DFT results

glassy Bi₂O₃-GeO₂-TeO₂ (molar ratio 28.2:6.4:65.4)
functional: r²SCAN+rVV10
remark: a learned potential made the glass
mean Born charge (Bi): 4.32 e
mean Born charge (Ge): 3.73 e
mean Born charge (O): -2.32 e
mean Born charge (Te): 3.97 e

glassy Se₈₂Ge₁₃Sb₅
functional: r²SCAN+rVV10
remark: a learned potential made the glass
mean Born charge (Ge): 2.34 e
mean Born charge (Sb): 2.52 e
mean Born charge (Se): -0.52 e

glassy TiO₂-Nb₂O₅ (molar ratio 83.7:16.3)
functional: r²SCAN+rVV10
remark: a learned potential made the glass
mean Born charge (Nb): 6.42 e
mean Born charge (O): -2.63 e
mean Born charge (Ti): 5.37 e

glassy Se₅₀Ge₃₆Si₁₄
functional: r²SCAN+rVV10
remark: a learned potential made the glass
mean Born charge (Ge): 1.48 e
mean Born charge (Se): -1.71 e
mean Born charge (Si): 2.20 e

amorphous Si57C31N12 at 2.736 g/cm³
functional: r²SCAN+rVV10
remark: a learned potential made the glass
mean Born charge (C): -2.73 e
mean Born charge (N): -3.20 e
mean Born charge (Si): 2.16 e

glassy ZrO₂-TiO₂-BaO (molar ratio 50:40:10)
functional: r²SCAN+rVV10
remark: a learned potential made the glass
mean Born charge (Ba): 2.93 e
mean Born charge (O): -2.54 e
mean Born charge (Ti): 4.82 e
mean Born charge (Zr): 5.22 e

amorphous Ta54Lu35Al11 oxide
functional: r²SCAN+rVV10
remark: a learned potential made the glass
mean Born charge (Al): 3.08 e
mean Born charge (Lu): 3.91 e
mean Born charge (O): -2.35 e
mean Born charge (Ta): 5.70 e

glassy SnO₂-In₂O₃-Ga₂O₃ (26.1 mol% In₂O₃ and 18.8 mol% Ga₂O₃, balance SnO₂)
functional: r²SCAN+rVV10
remark: a learned potential made the glass
mean Born charge (Ga): 3.00 e
mean Born charge (In): 3.34 e
mean Born charge (O): -2.07 e
mean Born charge (Sn): 4.05 e

amorphous Hf85Al15 oxide
functional: r²SCAN+rVV10
remark: a learned potential made the glass
mean Born charge (Al): 3.02 e
mean Born charge (Hf): 4.93 e
mean Born charge (O): -2.40 e

amorphous As45Se38S17
functional: r²SCAN+rVV10
remark: a learned potential made the glass
mean Born charge (As): 1.54 e
mean Born charge (S): -1.42 e
mean Born charge (Se): -1.17 e

glassy Si₀.₆₆B₀.₃₄O₀.₉₃N₀.₆
functional: r²SCAN+rVV10
remark: a learned potential made the glass; the cells have voids
mean Born charge (B): 2.09 e
mean Born charge (N): -2.05 e
mean Born charge (O): -1.75 e
mean Born charge (Si): 3.25 e

amorphous Si58Mg42 oxide
functional: r²SCAN+rVV10
remark: a learned potential made the glass
mean Born charge (Mg): 2.03 e
mean Born charge (O): -1.68 e
mean Born charge (Si): 3.11 e

glassy SiO₂-GeO₂-Al₂O₃ (molar ratio 62.2:26.7:11.1)
functional: r²SCAN+rVV10
remark: a learned potential made the glass
mean Born charge (Al): 2.61 e
mean Born charge (Ge): 3.21 e
mean Born charge (O): -1.63 e
mean Born charge (Si): 3.19 e